Computed values

Compound; Symmetry; Case; Functional; Remark; Result
K2CuSb; Cmcm; -; SOGGA; -; volume 31.2 Å³/atom
Au2SbY5; I4/mcm; neutral Y self-interstitial, 32-atom simulation cell; HSE; -; density of states within about 0.4 eV of the Fermi level 0.568 states/eV per atom
CaGa2La2Ni4; C2/m; -; BEEF-vdW; doubtful: it includes the strain energy of another functional's geometry; energy of formation -0.46 eV/atom
(100) MoPt3 surface; I4/mmm; slab thickness = 7.7 Å; mBEEF; doubtful: it includes the strain energy of another functional's geometry; surface energy 2.46 J/m2